Computed values

Cs₂RbTlCl₄ (I4/mmm) by r2SCAN+D3(BJ)-ATM (remark: doubtful: the cell and its end members may not have kept one structure) => mixing enthalpy with respect to I4/mmm Rb₃TlCl₄ and I4/mmm Cs₃TlCl₄ 12.72 meV per atom